Formula  Symmetry  Theory  Result
orthorhombic CoRhSb₂  Pmma  r2SCAN  magnitude of the Co spin magnetic moment with spin-orbit coupling 0.95 μ_B
La2Co2Br  P-6m2  r2SCAN  average La Bader charge 1.35 e; average Co Bader charge -0.92 e; average Br Bader charge -0.86 e
LiVP2O7  P21  r2SCAN+U  conduction-band effective mass 22.00 m0
monoclinic Ni₂PtCu₂Zn₂  C2/m  r2SCAN  electronic density of states at the Fermi level N(E_F) 0.57 per eV per atom